[DFT (r2SCAN)] Ni3PdCu (C2/m): states at the Fermi level per eV per atom of its element (Ni 3d) = 1.19, states at the Fermi level per eV per atom of its element (Pd 4d) = 0.48, states at the Fermi level per eV per atom of its element (Cu 3d) = 0.26